First-principles data

| Compound | Space group | Case | Theory | Remark | Surface energy σ [J m⁻²] |
|---|---|---|---|---|---|
| CuNiCo(100) | Imm2, no. 44 | 3.7 Å film | GGA-PBEsol | - | 2.5 |
| hexagonal tungsten mononitride(11-20) | P-6m2, no. 187 | 9.9 Å film | PBE+rVV10L | doubtful: it includes the strain energy of another functional's geometry | 2.1 |
| wurtzite cadmium(II) sulfide(10-10) | - | 7.1 Å film | GGA-PBEsol | - | 0.4 |
| molybdenum hemicarbide(11-20) | P-3m1, no. 164 | 4.6 Å film | GGA-PBE | - | 3.0 |